Computed values

Q: What does ωB97X-D3(BJ) give for a ligand-transfer intermediate in the gas-phase reaction Zr(C₂H₅)Cl₃ + Zn(C₂H₅)₂ → Zr(C₂H₅)₂Cl₂ + Zn(C₂H₅)Cl (singlet spin state, has both the bonds the reaction breaks and those it forms, lies off the path)?
A: The Mayer bond order of the additional Cl–Zn bond between the two reactants is 0.38 and the Hirshfeld fragment charge (first reactant) is -0.18 e.